Computed values

crystal, case, theory, remark, net Ir growth per cycle (100 °C) [atoms/nm²], net Ir growth per cycle (200 °C) [atoms/nm²], net Ir growth per cycle (300 °C) [atoms/nm²]
thermal atomic layer deposition of iridium on Ir(100) using CpIr(CO)2 followed by O2 and then H2, "doses: 10 Pa for 2 s then 100 Pa for 10 s then 100 Pa for 10 s, with 5 s purges", a mean-field microkinetic model on optB88-vdW//rev-vdW-DF2 (worse than guessing on published processes), "this model missed its lab check; the precursor already loosens a ligand as it lands; the model has no sink for the precursor's carbon, so any that stays limits growth; self-limited growth", 2.3, 3.6, 4.2